DFT-HSE06 predicts that O on N's site next to Ti on Al's site in wurtzite AlN [P63mc] (charge -1, spin 3/2, about C1 symmetry, nucleus: Al with 4 N at 1.85 to 1.90 Å, 5.23 Å from the atom with the most spin) (remark: the isotropic part lacks core polarization) has a principal ²⁷Al hyperfine coupling of smallest magnitude of 15.3 MHz, a principal ²⁷Al hyperfine coupling of second-largest magnitude of 15.5 MHz and a principal ²⁷Al hyperfine coupling of largest magnitude of 17.7 MHz. LAK on r2SCAN geometries gives an O atom (bonded to 2 In and 1 Ga; 3.40 Å from the defect) at two interstitial H from a split H2 (charge 0; as one H on metal and a hydroxyl; the metals nearest to either H are Zn at 1.6 Å, Zn at 1.9 Å, Ga at 2.3 Å, Zn at 2.5 Å and In at 2.7 Å) in amorphous In-Ga-Zn oxide (In:Ga:Zn = 3:1:2) (remark: such values missed their lab check; a learned potential made the glass; includes a lasting rearrangement of the glass) a ¹⁷O NMR quadrupolar coupling parameter C_Q of 4.62 MHz. rev-vdW-DF2//r2SCAN+rVV10 predicts that pyridine adsorbed on α-cristobalite SiO2(101) with 4.9 OCH3 per nm² (coverage 0.61 per nm², intact) (remark: not checked against measurements; distant slab atoms move, so it may depend on the cell's size) has a ΔE_ads (negative means binding) of -0.37 eV. DFT-r2SCAN predicts that an O atom (bonded to 2 In and 2 Ga; 3.39 Å from the defect) at an O vacancy holding one H (charge +1; as H on metal; the missing O was bonded to 2 In and 1 Ga; nearest metals Ga at 1.9 Å, In at 2.3 Å, In at 2.6 Å, In at 3.2 Å and In at 3.4 Å) in a-In-Ga-O (cation ratio In:Ga = 2:1) (remark: not checked against measurements; a learned potential made the glass; without the cell's charged background, about 0.2 eV higher per unit of positive charge; with the core hole its sign may differ) has an initial-state O 1s core-level binding energy shift relative to the O average in the defect-free film of 0.68 eV and an initial-state O 1s core-level shift (CLS) from the same atom's binding energy in the pristine structure of 0.22 eV. RPBE-D3//r2SCAN+rVV10 gives SiMe3(NMe2) adsorbed on Ge(100)-(2×1), with one SH and one H on each dimer, and every SH on the same side of the row (coverage 0.78 per nm², reacted: SiC5H16N (with H from the surface, unbound)) (remark: not checked against measurements; other products may be lower) an energy change on reactive adsorption of the gas-phase molecule (negative if exothermic) of -0.78 eV. G0W0@ωB97X-D3(BJ)//ωB97X-D3(BJ) predicts that gaseous InOF (name: fluorooxoindium) has a vertical ionization energy from occupied level 1 (counted from the HOMO, degenerate levels as one) of 10.2 eV. DFT-HSE06 gives interstitial Rh in monoclinic HfO2 [P21/c] (in its lowest form at each charge) (remark: not checked against measurements) a (2+/+) level relative to the valence band maximum of 2.19 eV, a pressure coefficient of the (+2/+1) transition level relative to the valence band maximum of 4 meV/GPa and a pressure coefficient of the (+2/+1) transition level relative to the conduction band, as depth below the CBM of -4 meV/GPa. DFT-r2SCAN gives lithium fluoride (LiF) [No. 225] (under uniaxial tension along [100], all other stress components relaxed) (remark: past the first instability in r2SCAN) a strain energy at 10% tensile strain of 19.3 meV atom⁻¹, a strain energy at 12.5% tensile strain of 27.7 meV atom⁻¹, a strain energy at 15% tensile strain of 36.5 meV atom⁻¹, a strain energy at 17.5% tensile strain of 45.4 meV atom⁻¹, a strain energy at 20% tensile strain of 54.3 meV atom⁻¹ and a strain energy at 22.5% tensile strain of 63.1 meV atom⁻¹. HSE06 (partly with r2SCAN force constants) + T-matrix and Boltzmann transport predicts that substitutional Mn on the Ga site (Mn_Ga) in wurtzite GaN (1 × 10^20 defects per cm^3, each with charge +2 and 2 unpaired electrons, no scattering by free carriers, mean over crystal directions) (remark: the same calculation in r2SCAN missed its lab check on dopants that give free carriers; the defect's scattering is probably a little low; leaves out scattering by the defect's spin or reorientation; the change in the bonds probably reaches beyond the atoms calculated; from a small supercell, whose images affect the defect strongly) has a LTC at 300 K with a 20 nm boundary MFP of 17.1 W/m·K, a LTC at 300 K with a 100 nm boundary MFP of 39.5 W/m·K and a LTC at 300 K with a 1000 nm boundary MFP of 84.1 W/m·K. binary-encounter-Bethe (BEB) theory on Hartree-Fock orbitals with an ωB97M-V threshold predicts that gaseous BeI (name: beryllium monoiodide) (remark: this method missed its lab check) has a maximum total ionisation cross section by electron impact of 7.77 Å². optB88-vdW//rev-vdW-DF2 gives the reaction HfCpNCl* → HfNCl* + (Cp)* on Hf/N-terminated HfN(100) (remark: this method puts whole depositions too far uphill) an energy change of the surface reaction, each species adsorbed on its own of 0.41 eV. DFT-r2SCAN predicts that a vacancy of In next to interstitial H in InGaZnO4 [P2/m] (with its cations ordered, on the In site with 6 O neighbours at a mean 2.19 Å, net spin 1 μB at charge +1 and 0 μB at charge 0) (remark: one charge is never the lowest (negative U); the spin is unsure; from an extrapolated curve; such values missed their lab check) has a Franck–Condon relaxation energy in charge state +1 after a vertical transition from charge state 0 of 1.14 eV and a Huang–Rhys factor S for relaxation in charge state +1 from the geometry of charge state 0 of 38. ωB97M-V without VV10//ωB97X-D3(BJ) predicts that gaseous Hf(OMe)4(PMe3) (name: tetramethoxo(trimethylphosphine)hafnium) (remark: not checked against measurements) has a static electronic polarizability (α_xx + α_yy + α_zz)/3 of 26.2 Å³. DFT-r2SCAN gives C on O's site next to a vacancy of O in HfZrO4 [Pc] (polar orthorhombic phase, Hf and Zr in alternate (001) planes, charge +3, at a 3-fold site of O, C1 symmetry, local vibrational mode: the only one, mainly a stretch of O-C) (remark: its lab check passed, but had no case like this) a ¹²C→¹³C isotope shift of the harmonic frequency for the defect's C atom of -25.0 cm⁻¹ and a harmonic isotopic shift on replacing ¹⁶O with ¹⁸O at a site 1.41 Å from the defect's C of -19.8 cm⁻¹. r2SCAN+rVV10 predicts that a 6-atom Ni cluster on the bare TaC(100) surface (non-reacted adsorption configuration) (remark: this method missed its lab check; the heaped form may be barely stable, or a saddle) has an energy of the heaped or upright form relative to the flat-lying form of 0.29 eV. r2SCAN on r2SCAN+rVV10 geometries gives a surface O atom (bonded to Al, and to W of the adsorbate; 0.8 Å above the adsorbate-free surface's top heavy atom) beside intact adsorbed WOCl4 on clean α-Al2O3(0001) surface (at a coverage of 0.73/nm²) (remark: partly dissociated, with a bond stretched by over 18%; at best metastable, as a reacted form is lower; a bond of the surface opens) a ground-state QTAIM charge of O of -1.16 e. DD-r2SCAN predicts that Ti on Mg's site in MgO [Fm-3m] (net spin 0 μB at charge +2 and 1 μB at charge +1) has a mass-weighted atomic displacement between the relaxed +2 and +1 charge states of 1.18 amu^½ Å and a maximum ionic displacement between the +2 and +1 charge states of 0.12 angstrom. DFT-r2SCAN predicts that Cu diffusion by exchange with a vacancy in intermetallic PtAl2 [No. 225] (on the Al sublattice, in a pair with one Al vacancy) has a QTAIM charge of Cu in the ground-state configuration of 0.14 e, a magnetic moment of the copper atom in the minimum-energy configuration of 0 μB, a relaxation volume in the lowest-energy state of -8.0 Å³, a shortest Cu–Pt interatomic distance in the most stable configuration of 2.57 angstrom and a shortest Cu–Al interatomic distance in the most stable configuration of 2.88 angstrom. r2SCAN with half a core hole gives the mean spectrum of 48 random O atoms in amorphous In-Ga-Zn oxide (In:Ga:Zn = 1:1:4) (defect-free, 1 eV broadening, energy scale calibrated to ZnO's measured peak) (remark: such values missed their lab check; a learned potential made the glass) an E_onset (O K-edge, σ = 0.25 Mb) of 531.92 eV, a center of gravity of the O K-edge absorption from 528 to 548 eV of 538.84 eV and an energy of the absorption maximum in the single-peaked O K-edge spectrum of 536.9 eV. rev-vdW-DF2 gives HBr adsorbed on bare Cu(110) (coverage 0.93 per nm², reacted: split into Br (on Cu) and H (on Cu), 1 Br-H bond opened) (remark: the same calculation in r2SCAN+rVV10 missed its lab check) an energy change on reactive adsorption of the gas-phase molecule (negative if exothermic) of -1.78 eV. r2SCAN+rVV10 predicts that the reaction GeH4 → GeH3* + H* (dissociative adsorption) on bare Co(0001) (0.84 nm² cell) (remark: not checked against measurements) has an energy of the product relative to the separated reactants of -1.96 eV. HSE06 on r2SCAN geometries predicts that an O atom (bonded to 2 In and 2 Zn; 2.12 Å from the defect) at an O vacancy holding one H (charge -1; as H on metal; the missing O was bonded to 3 In and 1 Zn; nearest metals In at 1.6 Å, In at 2.0 Å, Zn at 2.3 Å, In at 2.7 Å and In at 3.6 Å) in a-In-Zn-O (cation ratio In:Zn = 1:3) (remark: such values missed their lab check; a learned potential made the glass; it may ionize in a larger cell; metals trap two of the electrons, and in HSE06 such forms are almost never as stable as charge +1; the sign means little, as η is near 1) has a ¹⁷O NMR quadrupolar coupling parameter C_Q of -2.45 MHz. DFT-r2SCAN gives Au migration by the interstitial mechanism in cubic Y2O3 [Ia-3] (path: the lowest for long-range travel, charge +1) (remark: not checked against measurements) a migration barrier E_m of 0.68 eV, a pressure derivative of the migration barrier, dE_m/dP of -1.3 Å³, a biaxial strain sensitivity of the activation energy for migration, (001) plane, tension positive, signed minimum over orientations of -9 meV/%, a biaxial strain sensitivity of the activation energy for migration, (001) plane, tension positive, signed maximum over orientations of 42 meV/%, a (∂E_m/∂ε)_min over orientations, uniaxial stress along [110], tension positive of -23 meV/% and a (∂E_m/∂ε)_max over orientations, uniaxial stress along [110], tension positive of 41 meV/%. LC-ωPBE-D3(BJ)/SMD//B3LYP-D4 gives Si-H bond cleavage in Si(SiH3)3-H (Si cluster model) by aqueous F⁻ (plus 2 explicit H2O, etchant conc. 1 M, proceeding associatively) (remark: this method missed its lab check) a free energy of activation ΔG_act (25 °C, max. rise from reactants or any prior minimum) of 108.3 kJ mol⁻¹ and a log10 of the per-bond transition state theory rate in s⁻¹ at 25 °C in 1 M etchant of -6.2. PBEsol on r2SCAN geometries gives Cu diffusion by exchange with a vacancy in intermetallic RhAl [No. 221] (on the Al sublattice, in a pair with one Al vacancy) (remark: the same calculation in r2SCAN missed its lab check) an activation energy of diffusion at a fixed vacancy concentration of 2.53 eV. DFT-r2SCAN predicts that H at an interstitial site in amorphous In-Si oxide (In:Si = 14:1 at. ratio) (defect charge -1, H bridging two In at 1.84 and 1.97 Å, H to nearest O 2.55 Å) (remark: a learned potential made the glass; this method's wavenumbers just missed their lab check) has a highest-frequency H vibrational mode (harmonic) of 1440 cm⁻¹ and a H Bader charge of -0.45 e. binary-encounter-Bethe (BEB) theory on G0W0 levels//ωB97X-D3(BJ) predicts that gaseous BHI2 (name: diiodoborane) (remark: not checked against measurements) has a ⟨σ_ion v⟩ for Maxwellian electrons at kT_e = 2 eV of 6.3e-16 m³/s, a ⟨σ_ion v⟩ for Maxwellian electrons at kT_e = 3 eV of 4.7e-15 m³/s, a ⟨σ_ion v⟩ for Maxwellian electrons at kT_e = 5 eV of 2.7e-14 m³/s and a ⟨σ_ion v⟩ for Maxwellian electrons at kT_e = 10 eV of 1.2e-13 m³/s. DFT-HSE06 gives an N vacancy near the interface of SiO2 on GaN(1-100) (6.2 Å into the GaN from interface 1, at a site bonded to 4 Ga) (remark: one site in one model; a metastable level; this method missed its lab check) a vertical trap level above E_V of GaN, charge state +2 → +1 of 1.35 eV, a lattice relaxation energy following the vertical +2 → +1 transition of 0.94 eV, a vertical trap level above E_V of GaN, charge state +1 → +2 of -0.37 eV, a lattice relaxation energy following the vertical +1 → +2 transition of 0.78 eV and a ΔQ between the relaxed geometries of charge states +2 and +1 of 3.8 amu^½ Å. PBEsol on r2SCAN geometries predicts that substitutional Ru on the Zr site (Ru_Zr) in zirconium silicide (ZrSi2) [No. 63] (remark: not checked against measurements) has a heat of solution of ruthenium (references: bulk Ru and bulk Zr) of 2.73 eV. HSE06 ΔSCF on r2SCAN+rVV10 geometries gives a surface Ti atom (bonded to 5 O, and to O of the adsorbate; 0.6 Å below the adsorbate-free surface's top heavy atom) beside intact adsorbed AlMe2(OiPr) on bare, unpassivated (101) surface of the anatase polymorph of TiO2 (at a coverage of 0.86/nm²) (remark: its lab check passed, but had no case like this; its calibration, in a metal, may not carry over; less sure, as electrons probably drifted into a level that the hole pulls down; less sure for a transition metal in a compound) an E_B(Ti 2p3/2) (adsorbate-free surface E_vac = 0, calibrated to one experimental line) of 463.69 eV. r2SCAN on HSE06 geometries predicts that a Cu–N defect pair (Cu_Zn–N_O) in B4 OZn (charge +3, spin 1/2, about Cs symmetry, nucleus: O with 4 Zn at 1.91 to 2.10 Å, 4.01 Å from the atom with the most spin) (remark: may be spin-contaminated; in a test radical the isotropic part was over 25% off the all-electron value) has an isotropic ¹⁷O HFCC of 5.17 MHz and a ¹⁷O dipolar hyperfine coupling T (A∥ = a_iso + 2T) of 1.42 MHz. LAK on r2SCAN geometries gives a Ga atom (bonded to 4 O; 2.38 Å from the defect) at interstitial H (charge +1; as a hydroxyl; nearest metals Ga at 2.4 Å, Ga at 2.4 Å, Ga at 2.8 Å, Zn at 2.9 Å and Ga at 3.0 Å) in amorphous In-Ga-Zn oxide (In:Ga:Zn = 1:4:1) (remark: such values missed their lab check; a learned potential made the glass) a ⁷¹Ga quadrupolar coupling constant C_Q of -19.4 MHz.